Simulation summary

crystal	symmetry	system	measured	method	remark	average electron effective mass [m0]
Ba3Ti2SnO9	Cmmm	-	-	DFT (PBE)	doubtful	1.55
HfSi3O8	#10	at the lattice parameters of GeSi3O8	-	revPBE	-	0.82
ordered Sn0.5Ge0.5O2	#31	-	-	LAK	-	0.21
yttrium scandium aluminum nitride (YScAlN3)	#6	-	-	DFT (r2SCAN)	-	0.35
ordered Sn0.5Si0.5O2	#9	[010] axis strained uniaxially by +2.4%	-	DFT (r2SCAN)	-	0.54
BiSbTe3	#62	-	-	DFT (PBE)	-	0.22
ordered Sn1.5Si1.5N4	#6	(010)-plane biaxial strain: +1.2%	-	revTPSS	-	0.27
lithium lead niobium oxide (Li2PbNb2O7)	#139	-	-	DFT (LDA)	-	0.42
lonsdaleite (carbon)	#194	-	C (diamond, Fd-3m): electron mass 0.386 m_e (single crystal, conductivity, time-resolved cyclotron resonance)	DFT (PBEsol)	-	0.37
cobalt aluminum oxide (CoAlO3)	#148	6 GPa	-	AM05	-	1.69
sodium palladium carbide (Na2PdC2)	#164	(0001) in-plane biaxial strain of +2%, no out-of-plane cell relaxation	-	DFT (PBEsol)	-	0.21
P2TeO8	C2/m	-	-	PBE+D3(BJ)	-	0.70